Computed values

Ru₅VTa₂ (space group Pbam, No. 55), Hf_V center, 1 in 4 / revTPSS (remark: doubtful: it includes the strain energy of another functional's geometry) / substitutional energy -0.20 eV
MgSr₂Ba (space group C2/m, No. 12), Mn_Mg center, 1 in 8 / SevenNet-l3i5 (machine-learned potential) / substitutional energy 1.57 eV
GaRh₇ (space group Fm-3m, No. 225), Si_Ga center, 1 in 4 / rev-vdW-DF2 (remark: doubtful: it includes the strain energy of another functional's geometry) / substitutional energy -0.09 eV
Pd6SnBi2 (space group Cm), As substituting for Sn, 1 in 4 / PET-OMat-S (machine-learned potential) / substitutional energy 1.14 eV